With r2SCAN+rVV10, we obtain for Nd₂(XeF₂)₅(AsF₆)₆ (No. 12) an enthalpy of formation of -2.22 eV atom⁻¹.